Computed values

PBEsol run on BaCaMgN4W (P2_1/c, no. 14), temperature: 300 finished: largest principal value of the PBEsol BTE lattice thermal conductivity tensor at 300 K = 4.03 W/m·K, average lattice thermal conductivity of the isotopically pure crystal at 300 K (BTE, PBEsol) = 3.11 W/m·K, proportion of heat-carrying phonon scattering caused by 4-phonon interactions at 300 K (Peierls-Boltzmann equation, DFT-PBEsol) = 9.7 %, MFP above which phonons contribute half of κL at 300 K from the Boltzmann transport equation with PBEsol = 23.4 nm, a-axis lattice thermal conductivity at 300 K (BTE, PBEsol) = 2.00 W/m·K, κL along b at 300 K (BTE, PBEsol) = 4.03 W/m·K
PBEsol run on wurtzite GeSi (P63mc), temperature: 300 finished: largest principal value of the PBEsol BTE lattice thermal conductivity tensor at 300 K = 95.22 W/m·K, average lattice thermal conductivity of the isotopically pure crystal at 300 K (BTE, PBEsol) = 115.19 W/m·K, proportion of heat-carrying phonon scattering caused by 4-phonon interactions at 300 K (Peierls-Boltzmann equation, DFT-PBEsol) = 16.7 %, MFP above which phonons contribute half of κL at 300 K from the Boltzmann transport equation with PBEsol = 780.2 nm, a-axis lattice thermal conductivity at 300 K (BTE, PBEsol) = 95.22 W/m·K, κL along b at 300 K (BTE, PBEsol) = 95.22 W/m·K
PBEsol run on GaF3 (gallium fluoride) (R-3c, no. 167), temperature: 300 finished: largest principal value of the PBEsol BTE lattice thermal conductivity tensor at 300 K = 11.43 W/m·K, average lattice thermal conductivity of the isotopically pure crystal at 300 K (BTE, PBEsol) = 8.91 W/m·K, proportion of heat-carrying phonon scattering caused by 4-phonon interactions at 300 K (Peierls-Boltzmann equation, DFT-PBEsol) = 8.8 %, MFP above which phonons contribute half of κL at 300 K from the Boltzmann transport equation with PBEsol = 19.4 nm, a-axis lattice thermal conductivity at 300 K (BTE, PBEsol) = 7.62 W/m·K, κL along b at 300 K (BTE, PBEsol) = 7.62 W/m·K
PBEsol run on delafossite copper aluminum oxide (R-3m, no. 166), temperature: 300, grain: 20 finished: largest principal value of the PBEsol BTE lattice thermal conductivity tensor at 300 K = 69.85 W/m·K, average lattice thermal conductivity of the isotopically pure crystal at 300 K (BTE, PBEsol) = 60.14 W/m·K, proportion of heat-carrying phonon scattering caused by 4-phonon interactions at 300 K (Peierls-Boltzmann equation, DFT-PBEsol) = 9.8 %, MFP above which phonons contribute half of κL at 300 K from the Boltzmann transport equation with PBEsol = 76.4 nm, a-axis lattice thermal conductivity at 300 K (BTE, PBEsol) = 53.96 W/m·K, κL along b at 300 K (BTE, PBEsol) = 53.96 W/m·K; vs lab value: thermal conductivity = 3.5 W/(m K) (delafossite, 298 K, bulk material)
PBEsol run on MgSb3Zn2 (P2_1/c, no. 14), temperature: 300 finished: largest principal value of the PBEsol BTE lattice thermal conductivity tensor at 300 K = 0.88 W/m·K, average lattice thermal conductivity of the isotopically pure crystal at 300 K (BTE, PBEsol) = 0.81 W/m·K, proportion of heat-carrying phonon scattering caused by 4-phonon interactions at 300 K (Peierls-Boltzmann equation, DFT-PBEsol) = 20.2 %, MFP above which phonons contribute half of κL at 300 K from the Boltzmann transport equation with PBEsol = 35.2 nm, a-axis lattice thermal conductivity at 300 K (BTE, PBEsol) = 0.81 W/m·K, κL along b at 300 K (BTE, PBEsol) = 0.79 W/m·K
PBEsol run on ZnBeSe2 (R3m), temperature: 300 finished: largest principal value of the PBEsol BTE lattice thermal conductivity tensor at 300 K = 24.23 W/m·K, average lattice thermal conductivity of the isotopically pure crystal at 300 K (BTE, PBEsol) = 24.85 W/m·K, proportion of heat-carrying phonon scattering caused by 4-phonon interactions at 300 K (Peierls-Boltzmann equation, DFT-PBEsol) = 12.5 %, MFP above which phonons contribute half of κL at 300 K from the Boltzmann transport equation with PBEsol = 119.1 nm, a-axis lattice thermal conductivity at 300 K (BTE, PBEsol) = 24.23 W/m·K, κL along b at 300 K (BTE, PBEsol) = 24.23 W/m·K